{"compound": "ZnCd5Te6", "space_group": "P31m", "method": "r²SCAN", "enthalpy of formation [eV atom⁻¹]": -0.56}